Computed values

## BaSi2As2 [P4_2mc, No. 105]
r2SCAN meta-GGA results
fixed-lattice dE_CBM/dT at 300 K: -0.12 meV/K
zero-point renormalization of the conduction band minimum at fixed lattice parameters: -33 meV
fixed-lattice ΔE_CBM(300 K): -55 meV